Calculated properties

With PBEsol, we obtain for NiCo₂Fe in P6̄m2 an electronic density of states near the Fermi level (within about 0.2 eV) of 1.164 states/eV per atom, a ⟨vF⟩ of 2.496 10⁵ m/s, a spin polarisation in the vicinity of the Fermi level of -53.54 %, a largest local magnetic moment (spin contribution) of 2.175 μB, an orientationally averaged unscreened plasma frequency of 5.449 eV and a Drude plasma frequency for light polarized in the basal plane of 5.653 eV.